FeHO2 [Cmcm], initial structure: C2/m by GGA-PBE => DOS near E_F (about ±0.2 eV) 0.527 states/eV per atom, spin polarisation near the Fermi level -46.32 %, maximum atom-resolved spin moment 3.697 Bohr magnetons; vs expt.: FeHO2 (α (goethite), Pnma): ordered moment 4 μB (for Fe)
BaCaF4 [R-3m], (11-20) in-plane biaxial strain of +1.5%, no out-of-plane cell relaxation by GGA-PBEsol => average nearest-neighbor distance 2.431 Å, minimum distance from Ba to its nearest neighbors 2.618 Å, maximum first-shell bond length around barium 2.690 Å